Calculated properties

At the rev-vdW-DF2 level, the band of the O-H stretch of weakly hydrogen-bonded OH bonded to Si (the higher in wavenumber of 2 such; one mode per cell) at the reacting site before the step O-Hf(C5H5)2Cl* + H2O → O-Hf(C5H5)2(OH)* + HCl (earlier: HfCp2Cl2 binds at O-H and loses Cl as HCl) on α-cristobalite SiO2(101) surface with 4.9 single silanol groups per nm² (simulation cell of 1.6 nm²) shows a mean length of the stretching bonds of 0.978 Å.